{"compound": "GaTcTi2", "space_group": "#123", "method": "r2SCAN", "wavelength of the reflectance dip [nm]": 700, "R_min at the reflectivity dip [%]": 52}
{"compound": "HfCe2Cs2Se6", "space_group": "#12", "method": "r2SCAN+rVV10", "Bader volume averaged over Cs sites [Å^3]": 38.8, "Bader volume averaged over Ce sites [Å^3]": 21.4, "Bader volume averaged over Hf sites [Å^3]": 13.6, "Bader volume averaged over Se sites [Å^3]": 38.4}
{"compound": "Cr5O2(PO4)2", "space_group": "P-1", "method": "r2SCAN+U", "electron density-of-states effective mass [mₑ]": 9.7, "effective DOS Nc (T = 300 K) [per cm³]": 7.6e+20, "separation between the lowest conduction band and the next one of the same spin [eV]": 0.23, "hole effective mass mp* [mₑ]": 30, "hole DOS effective mass [mₑ]": 18, "valence-band effective DOS at 300 K [per cm³]": 1.8e+21}
{"compound": "ZnAu4Mg2Sc", "space_group": "#166", "method": "r2SCAN", "ħω_p [eV]": 5.80, "square root of the mean-square Fermi velocity [×10⁵ m/s]": 7.40, "resistivity–mean free path product (ρλ) [×10⁻¹⁶ Ω m²]": 11.6, "ħω_p,min [eV]": 5.73, "largest principal value of ωp [eV]": 5.93, "best-axis ρλ [×10⁻¹⁶ Ω m²]": 11.5}